Simulation summary

AlLuSi (#63) by r²SCAN with spin–orbit coupling (remark: not checked against measurements) => (ħω_p,a)² 29.0 eV², (ħω_p,b)² 11.4 eV², squared Drude plasma frequency (ħω_p)² along c 20.4 eV²